| Compound | Functional | Remark | ΔE (surface-bond-breaking vs lowest-energy intact configuration) [eV] |
|---|---|---|---|
| a 2-atom Mo cluster on bare Si(100), with buckled dimers (p(2×2)) | r2SCAN+rVV10 | this method missed its lab check; reactions weren't searched for, so a lower one may exist | -0.26 |